Simulation summary

DFT-PBEsol run on cubic STO (Pm-3m), La on the Sr site (LaSr), 25% La substitution finished: a-axis length = 3.900 Å, average nearest-neighbor distance at the 12-coordinate dopant site = 2.722 Å, relative change in volume per atom = 0.310 %
DFT-PBEsol run on CuPt-ordered GaAlAs₂, (11-20) face, 8.0 Å thick finished: calculated direct band gap = 1.426 eV
vdW-DF-cx run on PbSnO₂ (Pmma) finished: calculated direct band gap = 0.318 eV
DFT-PBEsol run on Li₂MgSi (P-43m), neutral Mg vacancy (VMg) (next to 8 Li, 2 Mg and 4 Si), 32-atom simulation cell, with respect to the elemental phases finished: defect formation energy = 0.52 eV
DFT-r2SCAN run on HfTiMo₂Si₄ (Pm), neutral Hf-on-Ti antisite defect (HfTi), 32-atom simulation cell, with respect to the elemental phases (remark: doubtful: the cells may differ in a second way, such as a distortion that only some of them made, so their differences needn't come from the stated change) finished: defect formation energy = -0.07 eV
DFT-PBEsol run on ZrGa₃ (I4/mmm), Ta on the Zr site (TaZr), 1 of 9 replaced finished: a-axis length = 3.854 Å, cell length c = 9.014 Å, average nearest-neighbor distance at the 12-coordinate dopant site = 2.865 Å, relative change in volume per atom = -0.999 %
DFT-PBEsol run on Cd₄SeTe₃ (R3m), Ag on the Cd site (AgCd) (site 3 of 4), 1 of 16 replaced finished: substitution energy = 1.43 eV
PBE0@PBE run on ZrSSe (P-3m1), sheet, 1 layer finished: calculated band gap = 2.28 eV [measured: ZrSSe (P-3m1): band gap = 1.46 eV (single crystal, n-type, approximate)]